Calculated properties

compound; space group; case; theory; remark; result
barium vanadium oxide BaV4O9; P2/c; -; Boltzmann equation in r²SCAN+U; -; "share of the lattice thermal conductivity that is tunnelling between modes at 300 K by the Boltzmann equation in r2SCAN+U 11.67 %; mean width of the phonons, as a share of their frequency, in r2SCAN+U at 300 K 1.8 %"
scandium ruthenium boride ScRu3B; Pm-3m; -; DFT-r2SCAN; -; "shear modulus 95 GPa; Young's modulus 249 GPa"
SbO2; Fd-3m; -; r²SCAN+rVV10; -; "spin polarisation of the current, negative for the minority spin 0.00 %; root-mean-square Fermi velocity 0.89 10⁵ m/s; lowest plasma frequency of any direction 0.48 eV; resistivity times mean free path 203.5 10⁻¹⁶ Ω m²; resistivity times mean free path, along the best axis 203.5 10⁻¹⁶ Ω m²; resistivity times mean free path, along the worst axis 203.5 10⁻¹⁶ Ω m²"
titanium nitride Ti7N; R-3; -; DFT-r2SCAN; the magnetic order is undecided; "largest atomic moment 0.36 μB; magnetisation 0.03 T; size of the spin polarisation at Fermi level 1 %; lead of parallel spins over the best other order 2 meV per magnetic atom"
iron aluminum nitride FeAl3N4; P-43m; -; DFT-r2SCAN; -; "shear modulus 108 GPa; Young's modulus 275 GPa"
CoPtP4; P21/c; -; DFT-HSE06; -; calculated band gap 0.00 eV
sodium beryllium silicide Na2BeSi5; I-42d; -; DFT-r2SCAN; -; net moment 0.00 μB/atom
Mg-Ni-Sn compound MgNi2Sn; Fm-3m; -; a learned potential, Reuss's bound at 300 K, on a structure that the potential relaxed and DFT didn't; -; Reuss bulk modulus at 300 K by a learned potential 115.8 GPa
bismuth oxide Bi2O3; Pccn; -; DFT-HSE06; -; net moment 0.00 μB/atom
BeB2O4; P-1; -; DFT-r2SCAN; -; "density 3.16 g/cm³; energy above competing phases 20 meV/atom; cohesive energy 6.62 eV/atom"
Hf3TaV3C3Cl8; P3m1; wavelength: 555, thickness: 200; r²SCAN, from the optical spectrum; -; plasma energy of the free electrons 2.00 eV
CaSn(OH)2S2; P-3m1; -; r²SCAN+rVV10; -; volume 15.8 Å³/atom